Calculated properties

Task: estimate the r²SCAN+D4 result for tetragonal silver monoiodide.
Answer: theoretical ΔE (lowest direct gap − fundamental gap, free-standing 1L) 0.00 eV, isolated-layer ionization energy IE (work function if metallic) 5.96 eV, vacuum level difference across the freestanding monolayer 0.00 eV, theoretical ΔEg (free-standing 1L − bulk) 0.71 eV and net sheet magnetisation of a free-standing layer 0 μB per nm²

Q: What does vdW-DF3-opt2 give for La2GeI2 (R-3m)?
A: The theoretical ΔE (lowest direct gap − fundamental gap, free-standing 1L) is 0.00 eV, the isolated-layer ionization energy IE (work function if metallic) is 5.02 eV, the vacuum level difference across the freestanding monolayer is 0.00 eV, the theoretical ΔEg (free-standing 1L − bulk) is 0.03 eV and the net sheet magnetisation of a free-standing layer is 0 μB per nm².

Q: What does r²SCAN+rVV10 give for monoclinic BiI4KO12 (Cc)?
A: The theoretical ΔE (lowest direct gap − fundamental gap, free-standing 1L) is 0.02 eV, the isolated-layer ionization energy IE (work function if metallic) is 7.48 eV, the vacuum level difference across the freestanding monolayer is 0.11 eV, the theoretical ΔEg (free-standing 1L − bulk) is 0.03 eV and the net sheet magnetisation of a free-standing layer is 0 μB per nm².

Q: What does rev-vdW-DF2 give for trigonal zinc phosphorus triselenide (Zn2P2Se6) (P-31m)?
A: The theoretical ΔE (lowest direct gap − fundamental gap, free-standing 1L) is 0.27 eV, the isolated-layer ionization energy IE (work function if metallic) is 5.68 eV, the vacuum level difference across the freestanding monolayer is 0.00 eV, the theoretical ΔEg (free-standing 1L − bulk) is 0.42 eV and the net sheet magnetisation of a free-standing layer is 0 μB per nm².

Task: estimate the r²SCAN+D4 result for orthorhombic ordered GeAs0.5P0.5 (Pnma).
Answer: theoretical ΔE (lowest direct gap − fundamental gap, free-standing 1L) 0.02 eV, isolated-layer ionization energy IE (work function if metallic) 5.81 eV, vacuum level difference across the freestanding monolayer 0.00 eV, theoretical ΔEg (free-standing 1L − bulk) 1.63 eV and net sheet magnetisation of a free-standing layer 0 μB per nm²

Task: estimate the r²SCAN+D4 result for monoclinic MoS6W2 (Cm).
Answer: theoretical ΔE (lowest direct gap − fundamental gap, free-standing 1L) 0.00 eV, isolated-layer ionization energy IE (work function if metallic) 6.00 eV, vacuum level difference across the freestanding monolayer 0.00 eV, theoretical ΔEg (free-standing 1L − bulk) 0.67 eV and net sheet magnetisation of a free-standing layer 0 μB per nm²